Simulation summary

aluminum acetylacetonate species Al(acac)(CH3)2 on Co(0001), acac: acetylacetonate / r²SCAN+rVV10//rev-vdW-DF2 (remark: the same calculation in rev-vdW-DF2 missed its lab check on binding energies) / harmonic Gibbs free energy of adsorption at 10 Pa and 200 °C 0.02 eV / harmonic Gibbs free energy of adsorption at 10 Pa and 300 °C 0.35 eV / harmonic Gibbs free energy of adsorption at 10 Pa and 400 °C 0.68 eV